r2SCAN+rVV10 predicts that Y6CTe3Se2 (C2/m) has an elastic stiffness C44 of 58.2 GPa, an elastic stiffness C55 of 59.2 GPa, an elastic stiffness C66 of 47.4 GPa, an elastic stiffness C15 of -18.5 GPa, an elastic stiffness C25 of 19.1 GPa and an elastic stiffness C35 of 2.0 GPa.

r2SCAN meta-GGA predicts that V5RhPd4 (P4/mmm) has an average QTAIM charge of V of 0.97 e, an average QTAIM charge of Rh of -1.07 e and an average QTAIM charge of Pd of -0.94 e.

r2SCAN meta-GGA gives Nb5 Ta2 W1 (I4/mmm) a density of states at the Fermi level of 1.18 per eV per atom.

r2SCAN meta-GGA gives Hf1 O1 Zr1 (P3m1) a magnitude of the Zr quadrupole coupling constant of 4.85 MHz, a highest Zr NQR frequency of 1.46 MHz, an O-site V$_{zz}$ of -1.54 ×10²¹ V/m², a η$_Q$(O) of 0.00, a magnitude of the O quadrupole coupling constant of 0.955 MHz and a highest O NQR frequency of 0.287 MHz.